Simulation summary

Compound  Symmetry  Case  Functional  Atomic volume [Å^3/atom]
CsRbC2N2  Pm  superlattice with a 1 + 1 repeat  WC  23
CrFeNi8  P4/n  superlattice with a 2 + 2 repeat  SevenNet-l3i5 (machine-learned potential)  11
TiPtSi  Pnma  -  PET-OMat-S (machine-learned potential)  15
HfFeIr2Co2AlGa  P-4m2  superlattice with a 1 + 1 repeat  HSE06 hybrid DFT  14